At the GLLB-SC level, ordered Ge₁.₅Si₁.₅N₄ (space group C2) (uniaxially strained by +2.4% along [001]) shows a mean electron mass of 0.35 m_e. At the GGA-PBE level, LuO₃Y (space group R32) shows a mean electron mass of 0.43 m_e. At the LDA level, ordered Cd₀.₅Zn₀.₅S (space group P3m1) (biaxially strained by +1% in the (0001) plane) shows a mean electron mass of 0.12 m_e. At the r²SCAN level, BrClH₄MnO₂ (space group Cm) (uniaxially strained by +1.5% along [010]) (remark: doubtful) shows a mean electron mass of 2.38 m_e. At the optB88-vdW level, HfPtS₄ (space group P2/m) (biaxially strained by -0.8% in the (001) plane) (remark: doubtful: the k-points may have missed a band edge, or a crossing of bands) shows a mean electron mass of 0.40 m_e. According to GGA-PBEsol, Ba₂Hf₇Se₁₆ (space group R3̄) has a mean electron mass of 0.94 m_e. According to GGA-PBEsol, Br₂IRb (space group P4/mmm) (remark: doubtful) has a mean electron mass of 0.15 m_e. At the GGA-PBEsol level, LiZnP (space group F-43m) (-2% biaxial strain in the (001) plane) shows a mean electron mass of 0.31 m_e. According to TPSS, C₂HfSi (space group R3m) (remark: doubtful) has a mean electron mass of 0.44 m_e. According to GGA-PBE, ordered AlP₀.₅As₀.₂₅Sb₀.₂₅ (space group Cm) (at the lattice parameters of Ga₄P₂AsSb) (remark: doubtful) has a mean electron mass of 0.34 m_e. At the r²SCAN level, Ge₂NiPtZr₂ (space group P4̄m2) (at the lattice parameters of Ti₂PtNiGe₂) shows a mean electron mass of 0.75 m_e. According to LDA, Pb2AlNbO6 (space group P4/mmm) (remark: doubtful) has a mean electron mass of 0.40 m_e. At the r²SCAN level, rubidium hexafluorophosphate (RbPF₆) (space group R3̄) shows a mean electron mass of 0.57 m_e. At the LDA level, ZrTiO4 (space group I-4m2) shows a mean electron mass of 0.70 m_e. At the r²SCAN level, SrAl2TiO6 (space group P4/mmm) shows a mean electron mass of 0.98 m_e. According to r²SCAN, Ba₄InNbO₈ (space group C2/m) (under an applied pressure of 12 GPa) (remark: doubtful) has a mean electron mass of 2.21 m_e. At the LDA level, zinc-blende aluminium phosphide (space group F4̄3m) shows a mean electron mass of 0.32 m_e. As measured, SiC (α, P63mc) has an electron mass of 0.6 m_e (averaged effective mass). According to GFN1-xTB (tight binding), 27R-silicon carbide has a mean electron mass of 0.57 m_e. According to GGA-PBEsol, Al₂InSb₃ (space group P3m1) (under an applied pressure of 1.5 GPa) (remark: doubtful) has a mean electron mass of 0.07 m_e. At the GGA-PBE level, ordered Sn₁.₅Ge₁.₅N₄ (space group R3) shows a mean electron mass of 0.13 m_e. At the GGA-PBEsol level, Cs3YBr6 (space group Fm-3m) (at 6 GPa) shows a mean electron mass of 0.69 m_e. According to revPBE, PbTiO3 (space group Pm-3m) (remark: doubtful) has a mean electron mass of 0.65 m_e. According to GGA-PBEsol, an isolated sheet of Bi₂GeTe₄ (uniaxial Δa/a0 = -1%, with a the shortest lattice vector) has a mean electron mass of 0.09 m_e. At the r²SCAN level, ordered Hf₀.₅Zr₀.₅O₂ (space group Cmmm) (remark: doubtful) shows a mean electron mass of 0.89 m_e.